{"formula": "PdTl3Li3O8", "sg": "R-3m, #166", "xc": "r²SCAN", "energy above hull [meV/atom]": 50, "cohesive energy [eV/atom]": 3.65, "density [g/cm³]": 7.90, "formation energy with spin-orbit coupling [eV/atom]": -1.111}
{"formula": "In2Ag3Mg4", "sg": "C2/m, #12", "xc": "r²SCAN", "resistivity times mean free path along worst axis [×10⁻¹⁶ Ω m²]": 13.3}
{"formula": "Tm2(C2O4)3·6H2O", "sg": "P-1, #2", "xc": "r2SCAN+rVV10", "remark": "4f levels left out", "gap slope with pressure [meV/GPa]": -45.4, "theoretical gap slope with log volume [eV]": 1.50, "theoretical least direct gap slope with log volume [eV]": 0.96, "hydrostatic bulk modulus [GPa]": 33.1}
{"formula": "Bi2Se3O10", "sg": "C2/c, #15", "xc": "r²SCAN", "bulk modulus [GPa]": 35}